{"compound": "interstitial H in amorphous In-Ga-Zn oxide (In:Ga:Zn = 1:3:2)", "method": "HSE06 + transition-state theory with r2SCAN prefactors", "remark": "a learned potential made the glass; the activation energy is too high, to judge by measurements", "sample-to-sample spread (σ) of the diffusion activation energy Ea, q = +1, over 100–400 °C [eV]": 0.16}
{"compound": "hydrogen interstitial (H_i) in amorphous In-Ti oxide with In:Ti = 5:1", "method": "HISS + transition-state theory with r2SCAN prefactors", "remark": "a learned potential made the glass; the activation energy is too high, to judge by measurements on In-Ga-Zn oxides", "sample-to-sample spread (σ) of the diffusion activation energy Ea, q = +1, over 100–400 °C [eV]": 0.23}
{"compound": "hydrogen interstitial (H_i) in amorphous In-Si oxide with In:Si = 5:1", "method": "HSE06 (relaxed in HSE06) + transition-state theory with r2SCAN prefactors", "remark": "a learned potential made the glass; the activation energy is too high, to judge by measurements on In-Ga-Zn oxides", "sample-to-sample spread (σ) of the diffusion activation energy Ea, q = +1, over 100–400 °C [eV]": 0.18}
{"compound": "H_i in a-In-Ga-Zn-O (In:Ga:Zn = 4:1:1)", "method": "r2SCAN + transition-state theory", "remark": "a learned potential made the glass; the activation energy is too high, to judge by measurements", "sample-to-sample spread (σ) of the diffusion activation energy Ea, q = +1, over 100–400 °C [eV]": 0.24}
{"compound": "interstitial H in amorphous In2O3 (in cells of 150 atoms)", "method": "HISS + transition-state theory with r2SCAN prefactors", "remark": "a learned potential made the glass; the activation energy is too high, to judge by measurements on In-Ga-Zn oxides", "sample-to-sample spread (σ) of the diffusion activation energy Ea, q = +1, over 100–400 °C [eV]": 0.14}
{"compound": "H_i in a-In-Ga-Zn-O (In:Ga:Zn = 2:1:2)", "method": "r2SCAN + transition-state theory", "remark": "a learned potential made the glass; the activation energy is too high, to judge by measurements", "sample-to-sample spread (σ) of the diffusion activation energy Ea, q = +1, over 100–400 °C [eV]": 0.16}